{"formula": "otherwise clean Si(001)-2×1, strained by +3.0% in its plane", "case": "reaction SiH2* → SiH* + H* (decomposition of an adsorbed fragment; the group's H moves to a surface Si atom that is two bonds from its site) bridging the two atoms of one dimer (Si and Si), 2.51 nm² cell", "xc": "transition-state theory on r2SCAN+rVV10", "remark": "this method missed its lab check on barriers; a bare dimer is flat rather than buckled in some state; on this stretched face a flat dimer may be lower; the path was followed in a higher electronic state", "log10 of the rate constant in s⁻¹ at 400 °C": 5.0, "log10 of the rate constant in s⁻¹ at 600 °C": 6.8, "log10 of the rate constant in s⁻¹ at 800 °C": 8.0, "log10 of the rate constant in s⁻¹ at 1000 °C": 8.8}